According to DFT-r2SCAN, Fe8Ni (space group #139) has an unscreened plasma energy of the conduction electrons of 6.20 eV, a minimum unscreened plasma energy over polarizations of 6.05 eV, a lowest-energy plasmon of 7.08 eV, a localised surface plasmon Q factor (−ε1/ε2) for 633 nm light of 0.20, an opaque-surface solar absorptance α_sol of 37 % and a daylight transmission at 10 nm thickness of 24 %.
According to DFT-r2SCAN, GaNbS2 (space group #187) has an unscreened plasma energy of the conduction electrons of 2.94 eV, a minimum unscreened plasma energy over polarizations of 2.71 eV, a lowest-energy plasmon of 20.10 eV, an opaque-surface solar absorptance α_sol of 54 %, a daylight transmission at 10 nm thickness of 39 % and a width of the hyperbolic frequency range of 0.00 eV.
According to DFT-r2SCAN, Mg3PdAu (space group #63) has an unscreened plasma energy of the conduction electrons of 6.77 eV, a minimum unscreened plasma energy over polarizations of 5.65 eV, a lowest-energy plasmon of 8.28 eV, a localised surface plasmon Q factor (−ε1/ε2) for 633 nm light of 1.0, an opaque-surface solar absorptance α_sol of 22 % and a daylight transmission at 10 nm thickness of 31 %.
According to DFT-r2SCAN, Ti5Ta2Nb (space group Fmm2) has an unscreened plasma energy of the conduction electrons of 4.24 eV, a minimum unscreened plasma energy over polarizations of 4.08 eV, a lowest-energy plasmon of 18.68 eV, a localised surface plasmon Q factor (−ε1/ε2) for 633 nm light of 0.03, an opaque-surface solar absorptance α_sol of 38 % and a daylight transmission at 10 nm thickness of 22 %.
At the DFT-r2SCAN level, Ti4SiAsN2 (space group #187) shows an unscreened plasma energy of the conduction electrons of 4.04 eV, a minimum unscreened plasma energy over polarizations of 2.91 eV, a lowest-energy plasmon of 16.53 eV, an opaque-surface solar absorptance α_sol of 40 %, a daylight transmission at 10 nm thickness of 20 % and a width of the hyperbolic frequency range of 0.00 eV.
According to r²SCAN+rVV10, Ca10Bi4O3 (space group I4/mmm) has an unscreened plasma energy of the conduction electrons of 2.12 eV, a minimum unscreened plasma energy over polarizations of 0.70 eV, a lowest-energy plasmon of 8.69 eV, an opaque-surface solar absorptance α_sol of 69 %, a daylight transmission at 10 nm thickness of 75 % and a width of the hyperbolic frequency range of 0.00 eV.
According to DFT-r2SCAN, Er3Ag3Ga8 (space group #71) has an unscreened plasma energy of the conduction electrons of 3.09 eV, a minimum unscreened plasma energy over polarizations of 2.42 eV, a lowest-energy plasmon of 13.85 eV, an opaque-surface solar absorptance α_sol of 39 %, a daylight transmission at 10 nm thickness of 14 % and a width of the hyperbolic frequency range of 0.00 eV.
At the DFT-r2SCAN level, Ca2Pd2Si (space group #43) shows an unscreened plasma energy of the conduction electrons of 2.04 eV, a minimum unscreened plasma energy over polarizations of 1.25 eV, a lowest-energy plasmon of 11.05 eV, a localised surface plasmon Q factor (−ε1/ε2) for 633 nm light of 0.35, an opaque-surface solar absorptance α_sol of 43 % and a daylight transmission at 10 nm thickness of 36 %.
At the DFT-r2SCAN level, Sc3TiN4 (space group #65) shows an unscreened plasma energy of the conduction electrons of 4.69 eV, a lowest-energy plasmon of 1.57 eV, a width of the transparency window above the plasmon of 0.61 eV, an opaque-surface solar absorptance α_sol of 57 %, a daylight transmission at 10 nm thickness of 75 % and a width of the hyperbolic frequency range of 0.00 eV.
At the DFT-r2SCAN level, La2PdZn4Ga3 (space group #115) shows an unscreened plasma energy of the conduction electrons of 4.24 eV, a minimum unscreened plasma energy over polarizations of 4.11 eV, a lowest-energy plasmon of 12.89 eV, a localised surface plasmon Q factor (−ε1/ε2) for 633 nm light of 0.21, an opaque-surface solar absorptance α_sol of 39 % and a daylight transmission at 10 nm thickness of 23 %.
At the DFT-r2SCAN level, Mo3N2 (space group #166) shows an unscreened plasma energy of the conduction electrons of 5.76 eV, a minimum unscreened plasma energy over polarizations of 4.58 eV, a lowest-energy plasmon of 12.95 eV, an opaque-surface solar absorptance α_sol of 41 %, a daylight transmission at 10 nm thickness of 23 % and a width of the hyperbolic frequency range of 0.00 eV.
At the DFT-r2SCAN level, Sr2NiAuAs2 (space group #187) shows an unscreened plasma energy of the conduction electrons of 3.29 eV, a minimum unscreened plasma energy over polarizations of 0.48 eV, a lowest-energy plasmon of 13.07 eV, an opaque-surface solar absorptance α_sol of 59 %, a daylight transmission at 10 nm thickness of 41 % and a width of the hyperbolic frequency range of 0.20 eV.
According to DFT-r2SCAN, Sc6Sb3As2Se (space group #12) has an unscreened plasma energy of the conduction electrons of 3.20 eV, a minimum unscreened plasma energy over polarizations of 3.02 eV, a lowest-energy plasmon of 16.65 eV, an opaque-surface solar absorptance α_sol of 59 %, a daylight transmission at 10 nm thickness of 35 % and a width of the hyperbolic frequency range of 0.00 eV.
According to DFT-r2SCAN, Ir2Pt (space group #164) has an unscreened plasma energy of the conduction electrons of 8.42 eV, a minimum unscreened plasma energy over polarizations of 7.78 eV, a localised surface plasmon Q factor (−ε1/ε2) for 633 nm light of 0.96, an opaque-surface solar absorptance α_sol of 19 %, a daylight transmission at 10 nm thickness of 12 % and a width of the hyperbolic frequency range of 0.00 eV.
At the DFT-r2SCAN level, LaPt2In3 (space group #191) shows an unscreened plasma energy of the conduction electrons of 5.76 eV, a minimum unscreened plasma energy over polarizations of 5.68 eV, a lowest-energy plasmon of 11.84 eV, a localised surface plasmon Q factor (−ε1/ε2) for 633 nm light of 0.33, an opaque-surface solar absorptance α_sol of 39 % and a daylight transmission at 10 nm thickness of 38 %.
At the DFT-r2SCAN level, Sc5InAl4 (space group #123) shows an unscreened plasma energy of the conduction electrons of 3.01 eV, a minimum unscreened plasma energy over polarizations of 2.16 eV, a lowest-energy plasmon of 14.07 eV, a localised surface plasmon Q factor (−ε1/ε2) for 633 nm light of 0.10, an opaque-surface solar absorptance α_sol of 43 % and a daylight transmission at 10 nm thickness of 19 %.